solid Mo(C15H22)(CO)3 (C15H22 has SMILES Cc1ccc2c(c1)C(C)(C)CCCC2C), molecular crystal, space group P212121, 4 formula units per primitive cell, hypothetical packing copied from the Cr analogue / rev-vdW-DF2 / d_avg(Mo–C) 2.248 angstrom / min. intermol. C-H dist. 2.65 angstrom / min. intermol. O-H dist. 2.41 angstrom / minimum intermolecular H–H distance 2.22 angstrom / min. intermol. Mo-O dist. 4.35 angstrom
solid Mo(C2HF2N)(CO)5 (C2HF2N has SMILES [C-]#[N+]C(F)F), molecular crystal, space group P-1, 2 formula units per primitive cell, hypothetical packing copied from the Cr analogue / rev-vdW-DF2 / d_avg(Mo–C) 2.056 angstrom / min. intermol. O-H dist. 2.35 angstrom / min. intermol. F-C dist. 3.11 angstrom / min. intermol. O-C dist. 3.18 angstrom / min. intermol. Mo-F dist. 4.01 angstrom
solid Mo(C11H14)(CO)3 (C11H14 has SMILES CC1Cc2ccccc2C1C), molecular crystal, space group P212121, 4 formula units per primitive cell, hypothetical packing copied from the Cr analogue / rev-vdW-DF2 / d_avg(Mo–C) 2.247 angstrom / min. intermol. C-H dist. 2.65 angstrom / min. intermol. O-H dist. 2.39 angstrom / minimum intermolecular C–C distance 3.43 angstrom / min. intermol. Mo-O dist. 4.17 angstrom
solid Mo(C12H18)(CO)3 (C12H18 has SMILES Cc1c(C)c(C)c(C)c(C)c1C), molecular crystal, space group Pbca, 8 formula units per primitive cell, hypothetical packing copied from the Cr analogue / rev-vdW-DF2 / d_avg(Mo–C) 2.252 angstrom / min. intermol. O-H dist. 2.37 angstrom / min. intermol. C-H dist. 2.77 angstrom / min. intermol. O-C dist. 3.15 angstrom